{"formula": "manganese tetraboride", "sg": "Pnnm", "xc": "v2-sregTM", "net spin moment [μ_B/atom]": 0.1}
{"formula": "CoFe2Se4", "sg": "C2/m", "case": "(010) surface, 3.5 Å film", "xc": "PBEsol", "remark": "doubtful", "net spin moment [μ_B/atom]": 0.3}